r2SCAN gives a Ga atom (with a share of the trapped electrons; neighbours O at 1.83, 1.83 and 1.91 Å; nearest metal Zn at 2.57 Å; 1.46 Å from the defect) at an O vacancy (charge 0; the missing O was bonded to 2 In, 1 Ga and 1 Zn; nearest metals Ga at 1.5 Å, Zn at 1.8 Å, In at 2.0 Å, In at 2.5 Å and Zn at 3.3 Å) in a-InGaZnO4 (cooling rate 3 K/ps) (remark: such values missed their lab check; a learned potential made the glass; the sign means little, as η is near 1) a nuclear quadrupole coupling constant C_Q of ⁷¹Ga of 13.1 MHz and an asymmetry parameter of the nuclear quadrupole interaction of 0.90. r2SCAN predicts that a Ga atom (bonded to 4 O; 3.60 Å from the defect) at an O vacancy holding one H (charge +1; as H on metal; the missing O was bonded to 1 In and 3 Zn; nearest metals Zn at 1.8 Å, In at 2.1 Å, Zn at 2.3 Å, Zn at 2.5 Å and Zn at 3.6 Å) in non-crystalline In–Ga–Zn oxide with [In]:[Ga]:[Zn] = 1:1:2 (remark: such values missed their lab check; a learned potential made the glass; the sign means little, as η is near 1) has a nuclear quadrupole coupling constant C_Q of ⁷¹Ga of 17.3 MHz and an asymmetry parameter of the nuclear quadrupole interaction of 0.99. HSE06 on r2SCAN geometries predicts that a Ga atom (with a share of the trapped electrons; neighbours O at 1.87, 1.87 and 1.92 Å; nearest metal Zn at 2.33 Å; 3.32 Å from the defect) at interstitial H (charge -1; as a hydroxyl; nearest metals In at 2.6 Å, In at 2.6 Å, In at 3.2 Å, Ga at 3.3 Å and Zn at 3.7 Å) in non-crystalline In–Ga–Zn oxide with [In]:[Ga]:[Zn] = 3:1:1 (remark: such values missed their lab check; a learned potential made the glass; metals trap two of the electrons, and in HSE06 such forms are almost never as stable as charge +1) has a nuclear quadrupole coupling constant C_Q of ⁷¹Ga of -26.6 MHz and an asymmetry parameter of the nuclear quadrupole interaction of 0.42. HSE06 on r2SCAN geometries predicts that a Ga atom (bonded to 5 O at 1.83 to 2.20 Å) in amorphous In-Ga oxide (In:Ga = 1:1) (defect-free, quenched sample 3) (remark: such values missed their lab check; a learned potential made the glass) has a nuclear quadrupole coupling constant C_Q of ⁷¹Ga of -18.5 MHz.